compound, space group, theory, remark, density [g/cm³]
monoclinic ZrRuGa2, "P21/m, monoclinic", r2SCAN meta-GGA, -, 8.36
orthorhombic Ag2GaCrF8, "Cmmm, orthorhombic", r²SCAN+U, -, 4.80
orthorhombic Sr2Pd3Ag4, "Fmmm, orthorhombic", r2SCAN meta-GGA, -, 8.38
tetragonal Sr2MgGa4Ge3, "P-4m2, tetragonal", r2SCAN meta-GGA, elastically unstable, 5.16